Computed values

CH3C(CH2)OH adsorbed on Ir(111) by rev-vdW-DF2 (remark: this method missed its lab check on binding energies) → harmonic free energy of adsorption at 10 Pa (200 °C) -0.15 eV, harmonic free energy of adsorption at 10 Pa (300 °C) 0.14 eV, harmonic free energy of adsorption at 10 Pa (400 °C) 0.43 eV
TiF4 on the mixed silicon/titanium-terminated Ti5Si3 (0001) surface by rev-vdW-DF2 (remark: this method missed its lab check on binding energies; the program warned about an electronic state) → harmonic free energy of adsorption at 10 Pa (200 °C) -1.13 eV, harmonic free energy of adsorption at 10 Pa (300 °C) -0.87 eV, harmonic free energy of adsorption at 10 Pa (400 °C) -0.61 eV
SiCl3N(CH3)2 adsorbed on C49 TiSi2(021) with Si termination (a < c < b setting) by optB88-vdW//rev-vdW-DF2 (remark: the same calculation in rev-vdW-DF2 missed its lab check on binding energies) → harmonic free energy of adsorption at 10 Pa (200 °C) 0.56 eV, harmonic free energy of adsorption at 10 Pa (300 °C) 0.83 eV, harmonic free energy of adsorption at 10 Pa (400 °C) 1.10 eV
AlCl adsorbed on the Rh (111) facet by rev-vdW-DF2 (remark: this method missed its lab check on binding energies) → harmonic free energy of adsorption at 10 Pa (200 °C) -2.16 eV, harmonic free energy of adsorption at 10 Pa (300 °C) -1.93 eV, harmonic free energy of adsorption at 10 Pa (400 °C) -1.69 eV
Al(CH3CH(CH2)CH3)2(CH3CH(CH3)O) adsorbed on Al-terminated Al3Ti(110) by rev-vdW-DF2 (remark: this method missed its lab check on binding energies; some starts fell apart, so it may be short-lived) → harmonic free energy of adsorption at 10 Pa (200 °C) -0.52 eV, harmonic free energy of adsorption at 10 Pa (300 °C) -0.22 eV, harmonic free energy of adsorption at 10 Pa (400 °C) 0.08 eV
CH2CCH2 on the silicon-terminated IrSi(011) surface, Miller index referred to axes b < a < c by r²SCAN+rVV10//rev-vdW-DF2 (remark: the same calculation in rev-vdW-DF2 missed its lab check on binding energies) → harmonic free energy of adsorption at 10 Pa (200 °C) -0.92 eV, harmonic free energy of adsorption at 10 Pa (300 °C) -0.64 eV, harmonic free energy of adsorption at 10 Pa (400 °C) -0.36 eV
Ni(Me-amd)2 adsorbed on Si-terminated NiSi2(111), Me-amd: N,N'-dimethylacetamidinate by optB88-vdW//rev-vdW-DF2 (remark: the same calculation in rev-vdW-DF2 missed its lab check on binding energies) → harmonic free energy of adsorption at 10 Pa (200 °C) -2.36 eV, harmonic free energy of adsorption at 10 Pa (300 °C) -2.01 eV, harmonic free energy of adsorption at 10 Pa (400 °C) -1.66 eV
Mo(PF3)6 adspecies on the Si termination of Mo3Si(110) by optB88-vdW//rev-vdW-DF2 (remark: the same calculation in rev-vdW-DF2 missed its lab check on binding energies) → harmonic free energy of adsorption at 10 Pa (200 °C) 0.75 eV, harmonic free energy of adsorption at 10 Pa (300 °C) 1.04 eV, harmonic free energy of adsorption at 10 Pa (400 °C) 1.33 eV
AlH2Cl adsorbed on Al-terminated RuAl(100) by optB88-vdW//rev-vdW-DF2 (remark: the same calculation in rev-vdW-DF2 missed its lab check on binding energies) → harmonic free energy of adsorption at 10 Pa (200 °C) -1.07 eV, harmonic free energy of adsorption at 10 Pa (300 °C) -0.80 eV, harmonic free energy of adsorption at 10 Pa (400 °C) -0.54 eV
AlH2Cl on the mixed aluminum/iridium-terminated IrAl (110) surface by r²SCAN+rVV10//rev-vdW-DF2 (remark: the same calculation in rev-vdW-DF2 missed its lab check on binding energies; a bond is so stretched that an adsorbate may be little more than its pieces) → harmonic free energy of adsorption at 10 Pa (200 °C) -2.96 eV, harmonic free energy of adsorption at 10 Pa (300 °C) -2.71 eV, harmonic free energy of adsorption at 10 Pa (400 °C) -2.47 eV
SiCl2F2 adspecies on the Si termination of TaSi2(10-12) by rev-vdW-DF2 (remark: this method missed its lab check on binding energies) → harmonic free energy of adsorption at 10 Pa (200 °C) 0.87 eV, harmonic free energy of adsorption at 10 Pa (300 °C) 1.11 eV, harmonic free energy of adsorption at 10 Pa (400 °C) 1.34 eV
CH3NCH2 adsorbed on the Mo (110) facet by RPBE//rev-vdW-DF2 (remark: the same calculation in rev-vdW-DF2 missed its lab check on binding energies) → harmonic free energy of adsorption at 10 Pa (200 °C) -0.29 eV, harmonic free energy of adsorption at 10 Pa (300 °C) -0.02 eV, harmonic free energy of adsorption at 10 Pa (400 °C) 0.25 eV